Simulation summary

Calculations on Ge3Bi2Te6 (space group R3m) (at 6 gigapascals) with r2SCAN meta-GGA yield an electronic DOS in a window of about ±0.4 eV centered on the Fermi energy of 0.249 states/eV per atom.